Calculated properties

Calculations on Y2IrGa2 [C2/m] with r2SCAN yield an avg. Bader charge (Y) of 1.66 e, an avg. Bader charge (Ir) of -1.84 e and an avg. Bader charge (Ga) of -0.74 e.

With r2SCAN, we obtain for monoclinic Ca₂TiO₄ [P2₁/c] an avg. Bader charge (Ca) of 1.60 e, an avg. Bader charge (Ti) of 2.16 e and an avg. Bader charge (O) of -1.34 e.

With r2SCAN+rVV10, we obtain for triclinic C₁₄H₁₆F₂O₂ [P1̄] an avg. Bader charge (C) of 0.16 e, an avg. Bader charge (H) of 0.09 e, an avg. Bader charge (O) of -1.15 e and an avg. Bader charge (F) of -0.68 e.

With r2SCAN, we obtain for tetragonal YNiB₄ [I4/mmm] an avg. Bader charge (Y) of 1.86 e, an avg. Bader charge (Ni) of -0.12 e and an avg. Bader charge (B) of -0.44 e.

With r2SCAN, we obtain for tetragonal NaIr₂Ga₂ [P4/mbm] an avg. Bader charge (Na) of 0.80 e, an avg. Bader charge (Ir) of -1.02 e and an avg. Bader charge (Ga) of 0.62 e.

With r2SCAN, we obtain for orthorhombic CaFe₂Ge₃ [Cmcm] an avg. Bader charge (Ca) of 1.38 e, an avg. Bader charge (Fe) of 0.09 e and an avg. Bader charge (Ge) of -0.52 e.

Calculations on monoclinic K₂UTiSe₄ [P2/m] with r2SCAN+rVV10 yield an avg. Bader charge (K) of 0.79 e, an avg. Bader charge (U) of 1.90 e, an avg. Bader charge (Ti) of 1.51 e and an avg. Bader charge (Se) of -1.25 e.

Calculations on tetragonal Lu₂Pd₂Pb [P4/mbm] with r2SCAN yield an avg. Bader charge (Lu) of 1.64 e, an avg. Bader charge (Pd) of -1.33 e and an avg. Bader charge (Pb) of -0.62 e.